First-principles data

Compound	Functional	Remark	Dissociation energy at 0 K [eV]
the gas-phase dissociation MnCl(CO)2⁻ → Mn(CO)2 + Cl⁻	ωB97M-V//ωB97X-D3(BJ)	not checked against measurements; a ground state's spin is unsure; spin-contaminated	2.50